Formula, Space group, Case, Functional, Remark, Mean electron effective mass [m_e]
C10H4N4S4, P2_1/c, at 6 GPa, rVV10, -, 2.30
TaLaMg2O6, R-3, -, PBEsol, doubtful: two programs disagree under PBEsol, 1.12
Au2KP, I-42d, -, r2SCAN, doubtful, 0.18
AlO, Imm2, -, vdW-DF2, -, 0.83
chrysene (C18H12), -, at 1 GPa, r2SCAN+D3(BJ), -, 1.10
C16H22Br6F2Sb2Sn, P-1, -, HSE06+D3(BJ), -, 1.94
AlCl3, P2_1/c, at 8 GPa, HSE06+D3(BJ), -, 0.71
fluorite CaF2, -, -, HSE06, -, 0.55
C5H10N2O5, C2/c, at 1.5 GPa, vdW-DF2, doubtful, 5.80
Zr2S3Se, -, sheet, HSE06, -, 0.46
KGeBiI6, P312, -, MS0, -, 0.60
YSc2In2N5, R3m, +1.5% uniaxial strain along [0001], PBEsol, -, 0.34
C13H10N4O5, C2, -, r2SCAN+D3(BJ)-ATM, doubtful, 3.90
ReRb2CsO4, P-42_1m, -, r2SCAN, doubtful, 2.34
monoclinic Cu2SiS3, Cc, +3.6% shear strain between [100] and [010], r2SCAN+D3(BJ)-ATM, -, 0.28
CB4Cl6O, R3m, at 0.5 GPa, MS-B86bl, -, 2.54
CIN, P4/nmm, on the lattice of CBrN, LDA, doubtful, 1.14
Ba2FeH6, Fm-3m, -, PBEsol, doubtful, 1.19
Pb3Cd2S3Se2, R-3m, -, r2SCAN+SOC, doubtful, 0.25
Sn4SiS4Se6, P3m1, -, r2SCAN+D3(BJ), -, 0.55
OCl2, I4_1/amd, at 1 GPa, HSE06+D3, -, 1.20
Mg2Pb2SSe3, P4mm, -, LDA, -, 0.22
GaAl4N5, I4/m, -3% uniaxial strain along [100], r2SCAN, -, 0.42
Li4SrAs2, R-3m, -, r2SCAN, -, 0.41
Cd2Pb3S5, I4/mmm, +1.5% biaxial strain in the (100) plane, HISS+SOC, -, 0.21
ScBaGeF, P4/nmm, -, SG4, -, 2.36
CuKS, Cmcm, -, r2SCAN, -, 0.20
Mg5CaSe6, C2/m, "+1.6% biaxial strain in the (100) plane, other dimensions held", GLLB-SC, -, 0.39
RuHfBr6, P-31m, -, TASK, doubtful, 1.74
AuLiRb2H6, I4/mmm, +1% uniaxial strain along [100], r2SCAN, doubtful, 0.97
chalcopyrite CdSiP2, -, -0.75% biaxial strain in the (001) plane, PBEsol, -, 0.33
MoBiF6, R-3, -, mBJ, -, 0.97